Simulation summary

a (100) superlattice of anatase TiO2 and SnO2, 2 and 1 cation planes in turn, stress-free, space group Imma / HSE06 on r²SCAN+rVV10 geometries (remark: not checked against measurements) / theoretical band gap: 4.11 eV
polar orthorhombic (Pca21) ZrO2 with Ti on 12.5% of the cation sites, (111) film at +2% biaxial strain, one quasi-random Zr28Ti4O64 cell, uniform polarization reversal with the polar and spacer layers swapping roles / HSE06 on r²SCAN+rVV10 geometries (remark: the polar phase is strongly distorted; the band's highest image may be no saddle) / theoretical band gap (at the transition state): 4.79 eV